Q: What does HSEsol give for a (001) film of zirconium manganese germanide ZrMnGe (about 14 Å thick (on the ordered crystal's own axes), with Ti for the outermost Zr)?
A: The DOS within ~0.2 eV of E_F is 0.318 states/eV per atom.

Task: estimate the HSE06 hybrid DFT result for Co2AlSiGe2 [P-4m2, no. 115].
Answer: calculated E_gap 0.00 eV